Calculations on orthorhombic Ir₂Si [Pnma, no. 62] (temperature: 300 K) with r2SCAN meta-GGA yield a frequency below which heat is carried in 100 nm grains (50%) of 91 cm-1 and a frequency below which heat is carried in 100 nm grains (90%) of 152 cm-1.
Calculations on rhombohedral AcSI [R3̄m, no. 166] (temperature: 600 K) with r2SCAN+rVV10 yield a frequency below which heat is carried in 100 nm grains (50%) of 39 cm-1 and a frequency below which heat is carried in 100 nm grains (90%) of 90 cm-1.
With r2SCAN+rVV10, we obtain for rhombohedral MnGe₂Se₄ [R3̄m, no. 166] (temperature: 300 K) a frequency below which heat is carried in 100 nm grains (50%) of 70 cm-1 and a frequency below which heat is carried in 100 nm grains (90%) of 105 cm-1.
Calculations on rhombohedral Ba₂CaB₆O₁₂ [R3̄c, no. 167] (temperature: 300 K) with r2SCAN meta-GGA yield a frequency below which heat is carried in 100 nm grains (50%) of 50 cm-1 and a frequency below which heat is carried in 100 nm grains (90%) of 129 cm-1.
Calculations on monoclinic Ca₃AlN₃ [P2₁/c, no. 14] (temperature: 600 K) with r2SCAN meta-GGA yield a frequency below which heat is carried in 100 nm grains (50%) of 81 cm-1 and a frequency below which heat is carried in 100 nm grains (90%) of 290 cm-1.
Calculations on monoclinic NiSiSe₃ [C2/m, no. 12] (temperature: 600 K) with r2SCAN+rVV10 yield a frequency below which heat is carried in 100 nm grains (50%) of 70 cm-1 and a frequency below which heat is carried in 100 nm grains (90%) of 139 cm-1.
Calculations on monoclinic ScTaO₄ (scandium orthotantalate) [P2₁/c, no. 14] (temperature: 600 K) with r2SCAN meta-GGA yield a frequency below which heat is carried in 100 nm grains (50%) of 100 cm-1 and a frequency below which heat is carried in 100 nm grains (90%) of 286 cm-1.
With r2SCAN meta-GGA, we obtain for monoclinic SmEr₃S₆ [P2₁/m, no. 11] (temperature: 600 K) a frequency below which heat is carried in 100 nm grains (50%) of 53 cm-1 and a frequency below which heat is carried in 100 nm grains (90%) of 110 cm-1.
Calculations on tetragonal DyAgTe₂ [P4̄2₁m, no. 113] (temperature: 300 K) with r2SCAN+rVV10 yield a frequency below which heat is carried in 100 nm grains (50%) of 32 cm-1 and a frequency below which heat is carried in 100 nm grains (90%) of 92 cm-1.
With r2SCAN+rVV10, we obtain for orthorhombic K₂NaInP₂ [Ibam, no. 72] (temperature: 300 K) a frequency below which heat is carried in 100 nm grains (50%) of 51 cm-1 and a frequency below which heat is carried in 100 nm grains (90%) of 145 cm-1.
With r2SCAN meta-GGA, we obtain for orthorhombic YAgSeS [Cmm2, no. 35] (temperature: 300 K) a frequency below which heat is carried in 100 nm grains (50%) of 49 cm-1 and a frequency below which heat is carried in 100 nm grains (90%) of 164 cm-1.
Calculations on trigonal SrGeIrO₆ [P3̄1c, no. 163] (temperature: 600 K) with r2SCAN meta-GGA yield a frequency below which heat is carried in 100 nm grains (50%) of 71 cm-1 and a frequency below which heat is carried in 100 nm grains (90%) of 169 cm-1.